When Pb single atom + V_S(top) in free-standing 1T-HfS2 monolayer (transition state for permeation through the layer) is calculated with r²SCAN+rVV10 (remark: the spin state depends on the k-mesh), the Hirshfeld moment of Pb is 0.02 μB and the net spin moment is 2 μB.